Computed values

## hydrogen-free a-SiOC containing 9 at.% carbon (Si$_{42}$C$_{10}$O$_{64}$ cell), reaction Si-C + H2O → Si-OH + H-C of one molecule with one Si-C bond, for a representative 1.87 Å bond between the Si under attack (bound to 2 O, 2 C) and the leaving-group C (bound to 4 Si, at 101°, 105° and 127° to the bond)
r2SCAN on r2SCAN+rVV10 geometries results
remark: not checked against measurements; the glass is a bond-switching model
energy of the molecule beside the bond before it reacts (relative to the free gas and the empty glass): 0.23 eV

## non-crystalline Sc$_2$O$_3$, reaction Sc-O + H2O → Sc-OH + H-O of one molecule with one Sc-O bond, at one 2.11 Å bond picked for a low transition state and for a low product, with the attacked Sc bonded to 6 O, and the leaving O to 4 Sc at angles of 101°, 104° and 113° to the bond
r2SCAN+rVV10 results
remark: not checked against measurements; a learned potential made the glass; the search is unsure in glasses with a metal
energy of the molecule beside the bond before it reacts (relative to the free gas and the empty glass): -0.75 eV